Simulation summary

With PBEsol, we obtain for the band of the antisymmetric Si-O stretch of O bonded to two Si (one mode per cell) at the reacting site after the step SiMe3(NMe2) → SiMe3* + NMe2* on siloxane-terminated α-quartz SiO$_{2}$(0001) (simulation cell of 1.4 nm²) (remark: the product may have lower forms) a mean length of the stretching bonds of 1.618 Å.